DFT results

Within r2SCAN+rVV10, Ca3NiSb3 (C2/m) is found to have a mean net atomic charge of Ca from Bader analysis of 1.37 e, a mean net atomic charge of Ni from Bader analysis of -0.45 e and a mean net atomic charge of Sb from Bader analysis of -1.22 e.
Y2MgAu4Si3 (#115) was studied in DFT-r2SCAN, where its unscreened Drude ħω_p equals 4.20 eV, its smallest eigenvalue of the unscreened plasma frequency tensor equals 3.83 eV, its lowest-energy plasmon equals 14.35 eV, its solar absorptance of an opaque sample equals 45 %, its visible transmittance T_vis at a film thickness of 10 nm equals 27 % and its hyperbolic window width equals 0.00 eV.